Computed values

Task: estimate the HSE06 result for La2Ag4Zn3In in Amm2.
Answer: ΔEf -0.28 eV/atom

Task: estimate the SevenNet-l3i5 (machine-learned potential) result for MgScIrRh in F-43m.
Answer: ΔEf -0.78 eV/atom